Compound, Space group, Case, Method, Remark, Formation energy from the elements [eV atom⁻¹], measured
Cu2Ge, Fm-3m, -, LDA, -, 0.1, -
GdZnGa, P6₃/mmc, -, SevenNet-l3i5 (machine-learned potential), -, -0.6, -
Pd₂MnGa, Fm3̄m, -, PBEsol, -, -0.4, formation enthalpy = -218 kJ/mol (L21)
LaZr2Ru2, I4/mmm, -, PBEsol, -, -0.3, -
Ti₅Cr₃, P4/mmm, -, r2SCAN, -, 0.2, -
Ti₂Co₃Al, P4/mmm, -, MACE-MPA-0 (machine-learned potential), -, -0.5, -
Rb6OSe2, P-3m1, -, LDA, doubtful: it includes the strain energy of another functional's geometry, -1.1, -
Cd₂SnGeAs₂Sb₂, P1, -, SCAN, doubtful: it includes the strain energy of another functional's geometry, -0.1, -
Ga₂Si₂Se₇, C2/m, -, r2SCAN, -, -0.3, -
Hf₄Ru₅Li, P4/mmm, -, vdW-DF3-opt1, -, -0.6, -
Ti2SnSe6, P-31m, -, rev-vdW-DF2, -, -0.8, -
Au₂CdSiS₄, I4̄2m, -, r2SCAN, -, -0.4, -
Ti4Ag3Au5, I4mm, I4mm order with 30% unlike pairs, r2SCAN, -, -0.2, -
CaCuF₆, C2/m, -, WC, doubtful: it includes the strain energy of another functional's geometry, -2.2, -
HfZrTiS₃Se₃, Cm, -, r2SCAN+D3(BJ), -, -1.6, -
Fe₅Co₆Pb, Immm, -, r2SCAN, -, 0.0, -
RbKNaP, P6₃mc, -, r2SCAN, -, -0.4, -
ThTlCuSe3, Cmcm, -, LAK, doubtful: it includes the strain energy of another functional's geometry, -1.3, -
Mn₂Hg₂STe₃, R3m, -, SevenNet-l3i5 (machine-learned potential), not the ground state, -0.2, -
TiW₃Si₂C₆, P3m1, -, vdW-DF-cx, doubtful: it includes the strain energy of another functional's geometry, 0.2, -
HgGe₂O₅, P1̄, -, PBEsol, -, -1.4, -
Cd₅ZnSe₅Te, P3, -, PET-OMat-S (machine-learned potential), -, -0.6, -
Ge₂Te, Cmcm, -, PET-OMAD-S (machine-learned potential), doubtful: it includes the strain energy of another functional's geometry, 0.0, -
CoFe₇B₄, Amm2, -, r2SCAN, doubtful: it includes the strain energy of another functional's geometry, -0.2, -
CoAlGe, P4/nmm, -, vdW-DF2, doubtful: it includes the strain energy of another functional's geometry, -0.2, -
Fe₄IrMnSi₂, P4̄m2, -, LDA, -, -0.4, -
Y₂Pd₆Al, C2/m, -, MACE-MPA-0 (machine-learned potential), -, -0.9, -
IrSeBr, Pmmn, -, LDA, doubtful: it includes the strain energy of another functional's geometry, -0.4, -
CaS₂, Pna2₁, -, HSE06, -, -1.4, -
CaNi2AlGa, I-4m2, -, BEEF-vdW, -, -0.4, -
BaMgF₄, Cmcm, -, PBEsol, -, -3.7, -
CuAg3Au3In5, P3m1, -, r2SCAN, -, 0.0, -